Computed values

r²SCAN+rVV10 predicts that the Ta2RuNiSi2(11-20) surface (R3m) (4.1 Å film) has an ionization energy of 4.40 eV. GFN1-xTB (tight binding) gives N substituting for C (site 1 of 3) in Ge2Si3C3 (Pm) (1 in 12) a density of states within about 0.4 eV of the Fermi level of 0.193 states/eV per atom. PET-OMat-S+D3(BJ) (machine-learned potential) gives a Ga_In center (site 2 of 2) in In2Al5As5Sb2 (Cm) (1 in 6) a substitution energy of -0.27 eV. r2SCAN predicts that a V_Ag (q = 0) center (next to 3 Ag, 2 S and 1 Te) in Ag2TeS (Pc) (32-atom cell, from the pure elements) (remark: doubtful: it includes the strain energy of another functional's geometry) has a formation energy of 0.24 eV. HSE06 predicts that a neutral Sb vacancy (site 3 of 4) in a sheet of Sb4STe5 (20-atom cell, from the pure elements) (remark: doubtful: it includes the strain energy of another functional's geometry) has a formation energy of 1.97 eV. PET-OMat-S+D3(BJ) (machine-learned potential) gives an Y_La center in La2HfO5 (Cmcm) (1 in 8) a substitution energy of -0.31 eV. PBEsol gives Ba2Au5As3 (C222) a lattice constant a of 6.944 Å, a lattice constant b of 6.961 Å and a lattice constant c of 9.620 Å. HSE06 predicts that ZrTiO4 (Pmn21) has a volume of 12.9 Å³/atom. PBEsol predicts that a Ga_Al center in FeAl (Pm-3m) (1 in 16) has a density of states within about 0.4 eV of the Fermi level of 1.148 states/eV per atom, a spin polarisation near the Fermi level of -56.01 %, a net spin moment of the cell of 10.54 μB and a largest spin moment on one atom of 0.874 μB. LDA predicts that Zr substituting for Nb in Hf2NbC3 (P-3m1) (1 in 4) (remark: doubtful: it includes the strain energy of another functional's geometry) has a substitution energy of -0.68 eV. PBEsol predicts that a Bi_Ge center in CdGeO3 perovskite (1 in 8) has a substitution energy of 3.08 eV. PBEsol predicts that a (11-20) film of BaRhCu2 (about 8 Å thick (on the ordered crystal's own axes)) has a calculated band gap of 0.00 eV. SevenNet-l3i5 (machine-learned potential) predicts that a Zr_Hf center in CdI2-type HfTe2 (1 in 9) (remark: doubtful: it includes the strain energy of another functional's geometry) has a substitution energy of -0.18 eV. r²SCAN+D3(BJ) predicts that AuZn5 (P21/m) has a density of states within about 0.4 eV of the Fermi level of 0.239 states/eV per atom. r²SCAN+rVV10 gives In2MnTeO8 (Cmmm) a largest spin moment on one atom of 2.628 μB. r2SCAN gives a Sn_Se (q = 0) center in LaSnSe (I4/mmm) (30-atom cell, from the pure elements) (remark: doubtful) a formation energy of 2.08 eV.